First-principles data

formula	symmetry	case	theory	remark	result
Ti2MoAu	Ama2	-	DFT (PBEsol)	doubtful: the average over energy may be far from the value at the Fermi level itself, and can even change the other way	mean density of states in a window of roughly ±0.2 eV centred on EF 0.788 states/eV per atom
Z phase (NbCrN)	-	uniaxially strained by -2% along [001]	OFR2	-	mean density of states in a window of roughly ±0.2 eV centred on EF 0.387 states/eV per atom; ΔE vs. the undeformed cell 7.319 meV atom⁻¹; axial stress under uniaxial loading (tensile positive) -10.48 GPa
tetragonal VPt3Zn2	No. 123	-	DFT (PBEsol)	-	mean density of states in a window of roughly ±0.2 eV centred on EF 0.510 states/eV per atom; isotropic shear modulus μ (Hill approximation) 91.60 GPa; Hill Young's modulus EH 241.1 GPa; C11 400.9 GPa; C12 103.7 GPa; C13 168.9 GPa
rhombohedral Sc3N	No. 167	-	DFT (r2SCAN)	-	mean density of states in a window of roughly ±0.2 eV centred on EF 1.170 states/eV per atom
MoTa2W3	P-3m1	-	DFT (LDA)	-	mean density of states in a window of roughly ±0.2 eV centred on EF 0.448 states/eV per atom
Nb2WMo	Fm-3m	-	optB86b-vdW	-	mean density of states in a window of roughly ±0.2 eV centred on EF 0.587 states/eV per atom; ⟨vF⟩ 8.146 10⁵ m/s
orthorhombic Mn3Si2Al	No. 65	using the Mn3Ga2Al cell parameters	hybrid DFT (HSE06)	-	mean density of states in a window of roughly ±0.2 eV centred on EF 0.472 states/eV per atom; spin polarisation in the vicinity of the Fermi level -40.74 %; maximum site-projected spin moment 4.239 Bohr magnetons
RuRhPtAl3	Amm2	+1.5% biaxial strain in the (001) plane	DFT (PBEsol)	-	mean density of states in a window of roughly ±0.2 eV centred on EF 0.231 states/eV per atom; ΔE vs. the undeformed cell 6.747 meV atom⁻¹; average in-plane normal stress (+ tensile, − compressive) 5.165 GPa
tetragonal NbRhNi	No. 107	-	DFT (r2SCAN)	-	mean density of states in a window of roughly ±0.2 eV centred on EF 0.468 states/eV per atom; ⟨vF⟩ 3.789 10⁵ m/s; direction-averaged ωp 4.066 eV; intraband plasma frequency ωp (E ∥ ab) 4.187 eV; Drude plasma energy ħω_p along the c axis 3.814 eV; (ρλ)_avg over directions 14.52 10⁻¹⁶ Ω m²
tetragonal Nb2CuAl	No. 139	-	DFT (PBEsol)	-	mean density of states in a window of roughly ±0.2 eV centred on EF 0.562 states/eV per atom; ⟨vF⟩ 4.616 10⁵ m/s; isotropic shear modulus μ (Hill approximation) 55.09 GPa; Hill Young's modulus EH 148.8 GPa; C11 193.0 GPa; C12 158.8 GPa
YC8	P6/mmm	-	N12-SX	-	mean density of states in a window of roughly ±0.2 eV centred on EF 0.133 states/eV per atom
tetragonal Ti2Rh	No. 139	uniaxially strained by -3% along [001]	AM05	-	mean density of states in a window of roughly ±0.2 eV centred on EF 0.525 states/eV per atom; ⟨vF⟩ 3.829 10⁵ m/s; ΔE vs. the undeformed cell 8.375 meV atom⁻¹; axial stress under uniaxial loading (tensile positive) -6.081 GPa
cubic Sm2Rh6BC	No. 225	-	LDA+U	-	mean density of states in a window of roughly ±0.2 eV centred on EF 2.194 states/eV per atom; spin polarisation in the vicinity of the Fermi level 73.66 %; maximum site-projected spin moment 5.199 Bohr magnetons
cubic HfCu3S4	No. 215	using the HfAg3S4 cell parameters	PBEsol+SOC	-	mean density of states in a window of roughly ±0.2 eV centred on EF 1.059 states/eV per atom
TaWN2	Pmn21	-	rMS-RPBEl	-	mean density of states in a window of roughly ±0.2 eV centred on EF 0.468 states/eV per atom
trigonal TaNb2VN4	No. 156	-	hybrid DFT (HSE06)	-	mean density of states in a window of roughly ±0.2 eV centred on EF 0.032 states/eV per atom
trigonal Lu2ZrN3	No. 164	-	DFT (PBEsol)	-	mean density of states in a window of roughly ±0.2 eV centred on EF 0.174 states/eV per atom; isotropic shear modulus μ (Hill approximation) 165.6 GPa; Hill Young's modulus EH 395.2 GPa; C11 432.4 GPa; C12 103.2 GPa; C13 111.7 GPa
cubic Hf4N	No. 221	-	WC	-	mean density of states in a window of roughly ±0.2 eV centred on EF 0.855 states/eV per atom
rhombohedral Nb2Mo3	No. 166	under 6 GPa pressure	DFT (LDA)	-	mean density of states in a window of roughly ±0.2 eV centred on EF 0.575 states/eV per atom
rhombohedral Y5C	No. 166	using the La5C cell parameters	optPBE-vdW	-	mean density of states in a window of roughly ±0.2 eV centred on EF 1.367 states/eV per atom
tetragonal TaTiZnGa	No. 119	using the ZrTiZnGa cell parameters	DFT (PBEsol)	-	mean density of states in a window of roughly ±0.2 eV centred on EF 0.612 states/eV per atom; ⟨vF⟩ 4.055 10⁵ m/s; direction-averaged ωp 4.284 eV; intraband plasma frequency ωp (E ∥ ab) 4.865 eV; Drude plasma energy ħω_p along the c axis 2.777 eV; (ρλ)_avg over directions 12.39 10⁻¹⁶ Ω m²
tetragonal LuPt2Si2	No. 139	using the LuCr2Si2 cell parameters	DFT (PBEsol)	-	mean density of states in a window of roughly ±0.2 eV centred on EF 0.387 states/eV per atom
BaAg2Ga3	P6/mmm	-	DFT (LDA)	doubtful	mean density of states in a window of roughly ±0.2 eV centred on EF 0.380 states/eV per atom
cubic K2TiRuO6	No. 225	-	OFR2	-	mean density of states in a window of roughly ±0.2 eV centred on EF 0.457 states/eV per atom